When CH3CHCH adsorbed on Ir(111) is calculated with rev-vdW-DF2 (remark: some starts fell apart, so it may be short-lived), the nearest surface Ir distance from adsorbate C is 2.08 angstrom, the longest C-H bond length in the adsorbate is 1.11 angstrom and the longest C-C bond length in the adsorbate is 1.52 angstrom.